| Formula | Theory | Remark | Result |
|---|---|---|---|
| P42/ncm AuI(001)/I-4 ZnGa2Te4(100) | r2SCAN+rVV10 | - | work of separation W_sep 0.179 J/m2; minimum distance across the interface d_min 3.90 angstrom; interfacial dipole energy -0.0848 eV |
| Fm-3m Xe(100)/P63/mmc BaAgP(10-10) | r2SCAN+rVV10 | - | work of separation W_sep 0.158 J/m2; minimum distance across the interface d_min 3.42 angstrom; interfacial dipole energy -0.546 eV |
| Fm-3m TiN(100)/Cmc21 BaMgF4(010) | r2SCAN+rVV10 | this method failed a lab check: work of separation | work of separation W_sep 0.706 J/m2 |
| Pm-3m CoAl(110) on P4/nmm ThOTe(001) | r2SCAN+rVV10 | this method failed a lab check: work of separation | work of separation W_sep 1.18 J/m2 |
| Fm-3m MgO(100)/I-43m Li3NbO4(100) | r2SCAN+rVV10 | - | work of separation W_sep 2.04 J/m2; minimum distance across the interface d_min 2.01 angstrom; interfacial dipole energy -0.311 eV |
| P-4m2 CdZnTe2(112) [zincblende (110)] on R-3m RbTbS2(10-14) | r2SCAN+rVV10 | - | work of separation W_sep 0.421 J/m2; minimum distance across the interface d_min 2.58 angstrom; interfacial dipole energy 1.17 eV |
| P63/mmc MgMoN2(10-10)/I-42d CuGaSe2(103), coincidence cell 2 | r2SCAN+rVV10 | - | work of separation W_sep 1.48 J/m2; minimum distance across the interface d_min 2.08 angstrom; interfacial dipole energy -1.34 eV |
| Fm-3m LaH2(111)/P63/mmc Ru(0001) | r2SCAN+rVV10 | - | work of separation W_sep 2.83 J/m2; minimum distance across the interface d_min 1.75 angstrom; interfacial contact potential -2.62 eV |
| Cmce Ga(111)/R3m KNO3(11-20), coincidence cell 2 | r2SCAN+rVV10 | this method failed a lab check: work of separation | work of separation W_sep 0.316 J/m2 |
| P63/mmc Nb4AlC3(0001)/C2/c Bi2Se3O10(100), coincidence cell 3 | r2SCAN+rVV10 | this method failed a lab check: work of separation | work of separation W_sep 4.33 J/m2 |
| Fm-3m CaTe(100)/R-3m NaLuS2(10-14) | r2SCAN+rVV10 | - | work of separation W_sep 0.354 J/m2; minimum distance across the interface d_min 2.90 angstrom; interfacial dipole energy -0.0140 eV |
| Pna21 MgSiN2(100)/Pm-3m SrTiO3(110) | r2SCAN+rVV10 | - | work of separation W_sep 1.97 J/m2; minimum distance across the interface d_min 1.66 angstrom; interfacial dipole energy 0.613 eV |
| Ia-3 Y2O3(110)/F-43m SiC(110) | r2SCAN+rVV10 | - | work of separation W_sep 1.99 J/m2; minimum distance across the interface d_min 1.69 angstrom; interfacial dipole energy -2.94 eV |
| Fm-3m ZrO2(110) on Fm-3m MgSe(100) | r2SCAN+rVV10 | - | work of separation W_sep 0.746 J/m2; minimum distance across the interface d_min 2.00 angstrom; interfacial dipole energy -1.04 eV |
| Tl(0001)/Sb2O3(100) | r2SCAN+rVV10 | this method failed a lab check: a work of adhesion's change between two substrates | work of separation W_sep 0.230 J/m2; work of adhesion (limited to the metal's work of cohesion) 0.226 J/m2; equilibrium contact angle 121 deg |
| Fm-3m LaH2(110)/P63/mmc Hf(0001), coincidence cell 4 | r2SCAN+rVV10 | - | work of separation W_sep 1.89 J/m2; minimum distance across the interface d_min 2.07 angstrom; interfacial contact potential -2.95 eV |
| P4/nmm WO3(001) on I4/mmm CaO2(001) | r2SCAN+rVV10 | - | work of separation W_sep 0.262 J/m2; minimum distance across the interface d_min 2.49 angstrom; interfacial dipole energy 1.10 eV |
| Fm-3m ZrO2(111)/Pmn21 Cu2MgSiS4(010) | r2SCAN+rVV10 | - | work of separation W_sep 0.819 J/m2; minimum distance across the interface d_min 2.04 angstrom; interfacial dipole energy -0.623 eV |
| I41/amd Sn(110)/P63/mmc PtSn(10-10) | r2SCAN+rVV10 | - | work of separation W_sep 1.45 J/m2; minimum distance across the interface d_min 2.76 angstrom; interfacial contact potential 0.0433 eV |
| Fm-3m ZrB12(111) on P63/mmc Ru(0001) | r2SCAN+rVV10 | - | work of separation W_sep 6.05 J/m2; minimum distance across the interface d_min 2.14 angstrom; interfacial contact potential 1.05 eV |
| I4/mmm Dy2O2Te(101)/Pmn21 Cu2MgSiSe4(010) | r2SCAN+rVV10 | - | work of separation W_sep 0.631 J/m2; minimum distance across the interface d_min 2.00 angstrom; interfacial dipole energy -1.17 eV |
| I41/amd Sn(110) on P63/mmc Mg(0001), fit 3 | r2SCAN+rVV10 | - | work of separation W_sep 1.32 J/m2; minimum distance across the interface d_min 2.89 angstrom; interfacial contact potential 0.707 eV |
| Fm-3m LiI(100)/Pm-3m Ca3BiN(100), coincidence cell 2 | r2SCAN+rVV10 | - | work of separation W_sep 0.694 J/m2; minimum distance across the interface d_min 1.85 angstrom; interfacial dipole energy 0.342 eV |
| Pm-3m YPt3(100)/Fm-3m LaTe(100) | r2SCAN+rVV10 | - | work of separation W_sep 2.82 J/m2; minimum distance across the interface d_min 2.65 angstrom; interfacial contact potential 2.53 eV |
| Sb(0001)/LiNbO3(11−20) | r2SCAN+rVV10 | this method failed a lab check: a work of adhesion's change between two substrates | work of separation W_sep 0.320 J/m2; work of adhesion (limited to the metal's work of cohesion) 0.319 J/m2 |
| Pnma BaSi2O5(100)/P-3m1 CaI2(0001) | r2SCAN+rVV10 | - | work of separation W_sep 0.199 J/m2; minimum distance across the interface d_min 3.42 angstrom; interfacial dipole energy -0.101 eV |
| F-43m AlP(110)/P21/c NdSe2(100) | r2SCAN+rVV10 | - | work of separation W_sep 0.482 J/m2; minimum distance across the interface d_min 2.30 angstrom; interfacial dipole energy -0.416 eV |
| P2/c NiWO4(010)/R-3c Al2O3(01-12) | r2SCAN+rVV10 | - | work of separation W_sep 1.91 J/m2; minimum distance across the interface d_min 1.93 angstrom; interfacial dipole energy -0.690 eV |
| C2/m TaSb2(001) on Pbam Ti9Se2(010) | r2SCAN+rVV10 | - | work of separation W_sep 2.44 J/m2; minimum distance across the interface d_min 2.53 angstrom; interfacial contact potential -0.329 eV |
| TiN(001)/HfC(110) | r2SCAN+rVV10 | - | work of separation W_sep 2.93 J/m2; work of adhesion (limited to the metal's work of cohesion) 2.93 J/m2; equilibrium contact angle 50.0 deg; interface distance d_int 2.05 angstrom |
| F-43m ZnS(110)/C2221 Y3TaO7(100) | r2SCAN+rVV10 | - | work of separation W_sep 0.844 J/m2; minimum distance across the interface d_min 1.92 angstrom; interfacial dipole energy 1.79 eV |
| R-3m KNdTe2(0001)/Fd-3m Si(100), coincidence cell 3 | r2SCAN+rVV10 | - | work of separation W_sep 0.444 J/m2; minimum distance across the interface d_min 2.79 angstrom; interfacial dipole energy -3.52 eV |